Relaxed structures from a DFT study of the reaction CH3CH(CH3)OH* → CH3C(CH3)OH* + H* on Mo(110) precovered with 5.3 Br per nm²

They can include metastable forms and reference structures, such as a clean host or a free molecule. Learned potentials proposed many of the starting structures, and made any amorphous part.

A slab (Br6Mo64), relaxed in rev-vdW-DF2 with the first 32 atoms held:
70
Lattice="10.9074 0 0 -3.6358 10.2836 0 0 0 25" pbc="T T F"
Mo 0 0 6
Mo 2.727 0 6
Mo 5.454 0 6
Mo 8.181 0 6
Mo -0.909 2.571 6
Mo 1.818 2.571 6
Mo 4.545 2.571 6
Mo 7.272 2.571 6
Mo -1.818 5.142 6
Mo 0.909 5.142 6
Mo 3.636 5.142 6
Mo 6.363 5.142 6
Mo -2.727 7.713 6
Mo 0 7.713 6
Mo 2.727 7.713 6
Mo 5.454 7.713 6
Mo 0.909 1.285 8.226
Mo 3.636 1.285 8.226
Mo 6.363 1.285 8.226
Mo 9.089 1.285 8.226
Mo 0 3.856 8.226
Mo 2.727 3.856 8.226
Mo 5.454 3.856 8.226
Mo 8.181 3.856 8.226
Mo -0.909 6.427 8.226
Mo 1.818 6.427 8.226
Mo 4.545 6.427 8.226
Mo 7.272 6.427 8.226
Mo -1.818 8.998 8.226
Mo 0.909 8.998 8.226
Mo 3.636 8.998 8.226
Mo 6.363 8.998 8.226
Mo 5.472 0.002 10.446
Mo -0.893 2.58 10.43
Mo 1.829 2.578 10.45
Mo 0.893 5.133 10.43
Mo 9.079 5.134 10.45
Mo 5.435 7.71 10.445
Mo 8.185 0.007 10.471
Mo 4.54 2.568 10.461
Mo 7.269 2.58 10.482
Mo 3.638 5.133 10.481
Mo 6.367 5.144 10.46
Mo -2.724 7.728 10.47
Mo -0.006 7.715 10.472
Mo 2.722 7.706 10.471
Mo -3.631 10.282 10.473
Mo -0.912 10.268 10.47
Mo 0.852 1.296 12.571
Mo 3.697 1.278 12.623
Mo 6.321 1.284 12.603
Mo 8.276 3.805 12.608
Mo 0 3.856 12.606
Mo 2.631 3.908 12.609
Mo -0.852 6.417 12.571
Mo 4.586 6.427 12.602
Mo 7.212 6.434 12.623
Mo 6.413 8.942 12.604
Mo 0.86 9.054 12.604
Mo 9.044 1.306 12.652
Mo 5.453 3.857 12.713
Mo 1.864 6.406 12.652
Mo -1.817 8.998 12.734
Mo 3.638 8.998 12.707
Br 3.804 2.939 14.741
Br 7.103 4.774 14.741
Br 7.559 0.552 14.784
Br 3.35 7.162 14.783
Br -0.361 7.936 14.751
Br -3.274 10.059 14.752
